Relaxed structures from a DFT study of the gas-phase ligand exchange AlHF2 + BH3 → AlH2F + BH2F

They can include metastable forms and fragments. Learned potentials proposed many of the starting structures.

The reactants' complex (1 Al, 1 B, 2 F and 4 H atoms, singlet), relaxed in ωB97X-D3(BJ):
8
pbc="F F F"
Al 0.419 0.866 0.497
F -0.57 1.873 1.33
F 2.032 1.143 0.413
H -0.257 0.338 -1.008
B -0.402 -0.829 -0.478
H -1.58 -1.022 -0.408
H 0.323 -1.563 -1.081
H 0.034 -0.806 0.735
